{"compound": "chalcopyrite silver gallium disulfide", "system": "Se-for-Ag substitution, substitution level 1/8", "method": "MACE-MPA-0 (machine-learned potential)", "ΔE_sub [eV]": 1.6}
{"compound": "strontium dialuminate", "space_group": "#15", "system": "Na-for-Al substitution (site 1 of 2), substitution level 1/8", "method": "MACE-MPA-0 (machine-learned potential)", "ΔE_sub [eV]": 7.5}
{"compound": "α-tin(II) oxide", "system": "Co-for-Sn substitution, substitution level 1/16", "method": "HSE06", "remark": "doubtful: it includes the strain energy of another functional's geometry", "ΔE_sub [eV]": 0.0}
{"compound": "Sc4PtZn2Ga", "space_group": "#166", "system": "Ti-for-Sc substitution (8-fold site), substitution level 1/16", "method": "r2SCAN+SOC", "remark": "doubtful: it includes the strain energy of another functional's geometry", "ΔE_sub [eV]": 0.7}